Simulation summary

r²SCAN gives MgGa₂Al₂ (space group I4/mmm, tetragonal) an interband contribution to ε_2 at 0.5 eV of 26, an interband contribution to ε_2 at 0.75 eV of 28, an interband contribution to ε_2 at 1 eV of 20, an interband contribution to ε_2 at 1.25 eV of 8.3, an interband contribution to ε_2 at 1.5 eV of 8.0 and an interband contribution to ε_2 at 2 eV of 29.
r²SCAN gives Ca₂MgIr₃Si₄ (space group P4̄m2, tetragonal) an interband contribution to ε_2 at 3 eV of 8.1 and an interband contribution to ε_2 at 5 eV of 5.7.